Computed values

Compound, Case, Theory, Remark, Reaction energy (from the separated reactants to the separated products) [eV]
"Si₃N₄ (amorphous, surface NH₂: 4.3 nm⁻², surface NH: 4.3 nm⁻²)", "etch step (*N)2(*NH)SiF + HF(g) + H2O(g) → (*N)2SiF2 + *NH2 + H2O(g) (HF breaking the Si-N back bond (to *NH), with H2O as the proton's relay), at the Si that starts bonded to F at 1.61, N at 1.70, N at 1.78 and N at 1.82 Å, whose 1.70 Å bond breaks, 1.16 nm² cell", HSE06-D3(BJ)//r2SCAN+rVV10, "not checked against measurements; its edge-sharing tetrahedra may be unusually reactive; one patch of a glass that a learned potential made; one site of one small amorphous model; the surface is metastable, as it has a lower form", 1.23